First-principles data

compound & symmetry & case & functional & result \\
\hline
TaAs & P63/mmc & - & SOGGA & average DOS within approximately ±0.2 eV of the Fermi level 0.324 states/eV per atom; mean magnitude of the group velocity on the Fermi surface 3.798 10⁵ m/s \\
Np2Rh2In & #127 & - & PBEsol+D3(BJ)-ATM & average DOS within approximately ±0.2 eV of the Fermi level 2.644 states/eV per atom; spin polarization around the Fermi energy 70.95 %; largest local magnetic moment (spin contribution) 3.094 μB \\
UBiTe (100) surface & #129 & thickness t = 10.9 Å & HSE & average DOS within approximately ±0.2 eV of the Fermi level 0.261 states/eV per atom; spin polarization around the Fermi energy 58.17 %; largest local magnetic moment (spin contribution) 2.666 μB \\
B19 TiPt (110) surface & - & thickness t = 7.1 Å & GGA-PBEsol & average DOS within approximately ±0.2 eV of the Fermi level 0.910 states/eV per atom \\
Ba2Pt3 (110) surface & #64 & thickness t = 7.3 Å & HSE & average DOS within approximately ±0.2 eV of the Fermi level 0.351 states/eV per atom \\
YPdGa (001) surface & #62 & thickness t = 3.8 Å & r²SCAN & average DOS within approximately ±0.2 eV of the Fermi level 0.727 states/eV per atom \\
Y5NiAu4 (101) surface & #123 & thickness t = 13.8 Å & AM05 & average DOS within approximately ±0.2 eV of the Fermi level 0.674 states/eV per atom \\
CsRh2As2 (101) surface & #139 & thickness t = 7.7 Å & GGA-PBEsol & average DOS within approximately ±0.2 eV of the Fermi level 0.753 states/eV per atom \\